Simulation summary

* monoclinic W3TeS5 [No. 8]: DFT (LDA) (remark: doubtful: it includes the strain energy of another functional's geometry) E_mix (ref. WS2 and WTe2, both R3m) 22.30 meV per atom